Simulation summary

crystal  case  theory  result
gas-phase ligand exchange TaH3Cp2 + AlCl3 → TaH2Cp2Cl + AlHCl2  -  ωB97X-D3(BJ)  bond length r(Ta–H) (reactant 1, reacting bond) 1.77 Å; Mayer bond index for the Ta-H bond that reacts in the first reactant 0.92; q_Hirshfeld(Ta) in the first reactant 0.25 e; R_Al–Cl (reacting bond in reactant 2) 2.07 Å; Mayer bond order of the reacting Al-Cl bond in the second reactant 1.27; Al Hirshfeld charge (reactant 2) 0.54 e
protonolysis reaction TaH3(CH3O)2(g) + H2(g) → TaH4(CH3O)(g) + CH3OH(g)  -  ωB97X-D3(BJ)  new Ta–H bond length in the first product 1.75 Å; Ta-H Mayer BO (bond formed, product 1) 0.97; first product's Hirshfeld charge on tantalum 0.60 e; H–O internuclear separation for the new bond in the second-listed product 0.96 Å; Mayer bond order (MBO) of the newly formed H–O bond in the second product 0.98
gas-phase ligand exchange between TaH2Br3 and SiH4 to form TaH3Br2 and SiH3Br  -  ωB97X-D3(BJ)  new Ta–H bond length in the first product 1.74 Å; Ta-H Mayer BO (bond formed, product 1) 0.97; first product's Hirshfeld charge on tantalum 0.46 e; Si–Br internuclear separation for the new bond in the second-listed product 2.21 Å; Mayer bond order (MBO) of the newly formed Si–Br bond in the second product 1.13; Si Hirshfeld charge (product 2) 0.31 e
reactant complex of the gas-phase protolysis TaH2Cp2I + HI → TaHCp2I2 + H2  singlet spin state  ωB97X-D3(BJ)  distance between the Ta and H atoms whose bond is broken in the reaction 1.74 Å; MBO of the Ta–H bond that breaks in the reaction 0.86; distance between the H and I atoms whose bond is broken in the reaction 1.64 Å; MBO of the H–I bond that breaks in the reaction 0.87; separation of the tantalum and iodine atoms between which the reaction forms a bond 4.84 Å; Ta-I Mayer bond order (bond formed by the reaction) 0.00